r²SCAN predicts that Ca(AsF$_3$)(AsF$_6$)$_2$ (space group P2$_1$2$_1$2$_1$, no. 19) has a minimum As–F interatomic distance of 1.70 Å and a minimum Ca–F interatomic distance of 2.30 Å. r²SCAN predicts that NiHf$_8$Te$_6$ (space group Pmmn, no. 59) has a minimum Ni–Hf interatomic distance of 2.62 Å and a minimum Hf–Te interatomic distance of 2.85 Å. r2SCAN+rVV10 predicts that Rb$_2$PdCrS$_4$ (space group Fddd, no. 70) has a minimum Cr–S interatomic distance of 2.13 Å, a minimum Pd–S interatomic distance of 2.37 Å and a minimum Rb–S interatomic distance of 3.27 Å. r²SCAN gives La$_3$IrIn$_3$Si$_2$ (space group P$\bar{6}$2m, no. 189) a minimum Ir–In interatomic distance of 2.87 Å, a minimum In–Si interatomic distance of 2.91 Å and a minimum La–Ir interatomic distance of 3.03 Å. r²SCAN gives Ca$_2$Au$_5$Al$_3$ (space group Cmc2$_1$, no. 36) a minimum Au–Al interatomic distance of 2.56 Å and a minimum Ca–Au interatomic distance of 2.93 Å. r²SCAN predicts that Er$_2$Fe$_{12}$P$_7$ (space group Pm, no. 6) has a minimum Fe–P interatomic distance of 2.19 Å and a minimum Er–P interatomic distance of 2.78 Å. r2SCAN+rVV10 predicts that PbSnCl$_4$ (space group P2$_1$/c, no. 14) has a minimum Sn–Cl interatomic distance of 2.82 Å and a minimum Pb–Cl interatomic distance of 2.88 Å. r²SCAN gives TlBiHgF6 (space group P-31c) a minimum Bi–F interatomic distance of 2.27 Å, a minimum Hg–F interatomic distance of 2.32 Å and a minimum Tl–F interatomic distance of 2.79 Å. r²SCAN gives Pd$_8$GaSn$_2$ (space group Immm, no. 71) a minimum Pd–Ga interatomic distance of 2.46 Å, a minimum Pd–Sn interatomic distance of 2.71 Å and a minimum Pd–Pd interatomic distance of 2.75 Å. r²SCAN gives KBaAmO$_4$ (space group I4mm, no. 107) a minimum Am–O interatomic distance of 2.01 Å, a minimum Ba–O interatomic distance of 2.59 Å and a minimum K–O interatomic distance of 2.66 Å. r²SCAN predicts that V$_5$MoGe$_2$ (space group P$\bar{4}$m2, no. 115) has a minimum V–V interatomic distance of 2.37 Å, a minimum V–Mo interatomic distance of 2.40 Å and a minimum V–Ge interatomic distance of 2.64 Å. r²SCAN predicts that GaTaO$_4$ (space group Pnc2, no. 30) has a minimum Ta–O interatomic distance of 1.90 Å and a minimum Ga–O interatomic distance of 1.95 Å.